Calculated properties

| compound | case | functional | remark | +2/+1 CTL referenced to the 4H-SiC VBM [eV] |
|---|---|---|---|---|
| Si vacancy with added 4 H near the interface of SiO2 on the polar faces of 4H-SiC | interface 1 (SiO2 on the silicon face, (0001), of 4H-SiC), 0.7 Å into the 4H-SiC | TASK | one site in one model; a metastable level in HSE06; a broken-symmetry spin state; its depth differs with its charge; the same calculation in HSE06 missed its lab check | 0.45 |